Crystal & System & Method & Remark & Result \\
\hline
amorphous Al$_{2}$O$_{3}$ with 7.2 OH/nm² & reaction MoF6 → MoF5* + F* at a full inhibitor layer of ethanol (bound by EtOH + OH* → C2H5O* + H2O; 5.4 per nm²), less one molecule per cell,, A = 1.11 nm², P = 10 Pa & transition-state theory on HSE06-D3(BJ)//r2SCAN+rVV10 & not checked against measurements; one patch of a glass that a learned potential made; the slab has a lower form; with estimated vibrations & log10 of the rate constant of the reaction from the adsorbed state in s⁻¹ (400 °C) 2.2 \\
amorphous HfO$_{2}$ with 6.7 OH/nm² & reaction O-H* + HfCp(NMe2)3 → O-Hf(C5H5)(NMe2)2* + HNMe2 (HfCp(NMe2)3 = (cyclopentadienyl)tris(dimethylamido)hafnium) at a full inhibitor layer of butylamine (bound by BuNH2 + OH* → C4H10N* + H2O; 4.2 per nm²), A = 1.19 nm², P = 10 Pa & transition-state theory on rev-vdW-DF2//r2SCAN+rVV10 & not checked against measurements; a higher saddle may lie on the way; from a constrained structure, not a true saddle; one patch of a glass that a learned potential made; the true top may be higher; with estimated vibrations & log10 of the rate constant of the reaction from the adsorbed state in s⁻¹ (250 °C) -22.5 \\
amorphous Si$_{3}$N$_{4}$ with 4.3 NH$_{2}$ and 4.3 NH per 100 Å² of surface & reaction [C5H7O2]* + Hf(OiPr)4 → OiPr* + [C5H7O2]Hf(OiPr)3 (Hf(OiPr)4 = tetraisopropoxohafnium) at a full inhibitor layer of acetylacetone (enol) (bound by Hacac + NH2* → C5H7O2* + NH3; 3.4 per nm²), A = 1.16 nm², P = 10 Pa & transition-state theory on ωB97M-V//r2SCAN+rVV10 & not checked against measurements; crowded by its periodic images; from a constrained structure, not a true saddle; its edge-sharing tetrahedra may be unusually reactive; one patch of a glass that a learned potential made; the slab has a lower form; with estimated vibrations & log10 of the rate constant of the reaction from the adsorbed state in s⁻¹ (250 °C) -39.7 \\
amorphous SiO$_{2}$ with 4.1 OH/nm² & reaction O-H* + RuCp2 → O-Ru(C5H5)* + CpH (RuCp2 = bis(cyclopentadienyl)ruthenium) at a full inhibitor layer of trimethoxy(propyl)silane (bound by Si(nPr)(OMe)3 + H* → SiC5H13O2* + CH4O; 2.8 per nm²), A = 1.45 nm², P = 10 Pa & transition-state theory on HSE06-D3(BJ)//r2SCAN+rVV10 & not checked against measurements; from a constrained structure, not a true saddle; one patch of a glass that a learned potential made; the slab has a lower form; with estimated vibrations & log10 of the rate constant of the reaction from the adsorbed state in s⁻¹ (250 °C) -45.2 \\